According to revPBE, a sheet of SnPtS4 has an electron affinity of 4.67 eV.